| Crystal | Space group | Theory | Remark | Formation energy referenced to the Cm phases of In4BAs3Sb2 and In4BP3Sb2 [meV per atom] |
|---|---|---|---|---|
| In4BAs2PSb2 | Cm | optB88-vdW | doubtful: it includes the strain energy of another functional's geometry | 5.702 |
| In4BAsP2Sb2 | Cm | mBEEF | doubtful: it includes the strain energy of another functional's geometry | -1.249 |